Calculated properties

At the LDA level, WMoN2Br2 (P-6m2, no. 187) (pressurized to 20 GPa) shows a D(E) averaged from about 0.2 eV below to about 0.2 eV above EF of 0.518 states/eV per atom.
At the LDA level, rutile WO2 (P42/mnm) shows a D(E) averaged from about 0.2 eV below to about 0.2 eV above EF of 0.297 states/eV per atom.
According to PBE+rVV10L, Sc3GaC (Pm-3m, no. 221) (remark: doubtful) has a D(E) averaged from about 0.2 eV below to about 0.2 eV above EF of 0.160 states/eV per atom.
At the PBE level, CuSn4 (Ccce, no. 68) (remark: doubtful) shows a D(E) averaged from about 0.2 eV below to about 0.2 eV above EF of 0.430 states/eV per atom.
According to PBEsol, AgCu2Ti (F-43m, no. 216) has a D(E) averaged from about 0.2 eV below to about 0.2 eV above EF of 0.803 states/eV per atom and a mean magnitude of the group velocity on the Fermi surface of 3.170 10⁵ m/s.
According to revPBE+D3(BJ), CdSn2ZnO4 (Pmm2, no. 25) (pressurized to 6 GPa) (remark: doubtful: it relaxed to a cell whose proportions differ from the given one's by over 8%) has a D(E) averaged from about 0.2 eV below to about 0.2 eV above EF of 0.093 states/eV per atom.
According to RPBE, hcp Ta has a D(E) averaged from about 0.2 eV below to about 0.2 eV above EF of 1.319 states/eV per atom and a mean magnitude of the group velocity on the Fermi surface of 4.688 10⁵ m/s.
According to revPBE, body-centered cubic Ti has a D(E) averaged from about 0.2 eV below to about 0.2 eV above EF of 2.403 states/eV per atom and a mean magnitude of the group velocity on the Fermi surface of 2.861 10⁵ m/s.